Calculated properties

Within SevenNet-0 (machine-learned potential), tetragonal Co<sub>2</sub>Ge<sub>2</sub>Sr (space group I4/mmm) is found to have a mean atomic volume of 18.0 Å^3/atom.
monoclinic Cl<sub>4</sub>Hf (space group P2/c) (under +2.25% shear between [010] and [001]) was studied in HSE06@PBE, where its theoretical band-gap energy equals 5.37 eV.
Within LDA, tetragonal Pb<sub>2</sub>SSe (space group P4/nmm) (remark: doubtful: it includes the strain energy of another functional's geometry) is found to have a formation energy from the elements of -0.52 eV/atom.
rhombohedral Cl<sub>6</sub>NiSn (space group R3) was studied in LDA (remark: without LO-TO splitting), where its highest Γ-point phonon frequency equals 314 1/cm.
Within LDA, hexagonal Co<sub>6</sub>Ge<sub>6</sub>Zr (space group P6/mmm) (-1.6% (11-20) biaxial strain) is found to have an a-axis lattice constant of 4.904 angstrom, a c of 7.491 angstrom, a calculated density of 9.246 g/cc, a ⟨d<sub>NN</sub>⟩ of 2.371 angstrom, a d<sub>min</sub>(Co–first shell) of 2.339 angstrom and a distance from Co to its farthest first-shell neighbor of 2.592 angstrom. As measured, unstrained Co6Ge6Zr (P6/mmm) has a = 5.061, c = 7.808 Å (single crystal, X-ray diffraction) and a density of 8.45 g/cm³.
trigonal Au<sub>3</sub>Cu<sub>3</sub>SbSn<sub>5</sub> (space group P3m1) was studied in LDA, where its electronic DOS in a window of about ±0.4 eV centered on the Fermi energy equals 0.367 states/eV per atom.
Within SevenNet-l3i5 (machine-learned potential), rhombohedral Al<sub>2</sub>O<sub>6</sub>SnSr (space group R32) is found to have a min. optical phonon freq. at Γ (imag. as negative) of -215.8 1/cm.
tetragonal Cd<sub>3</sub>Hf (space group I4/mmm) (keeping the HfAl<sub>3</sub> lattice) was studied in r2SCAN, where its ⟨d<sub>NN</sub>⟩ equals 2.810 angstrom and its mean bond length between the Cd site and its 12 nearest neighbours equals 2.879 angstrom.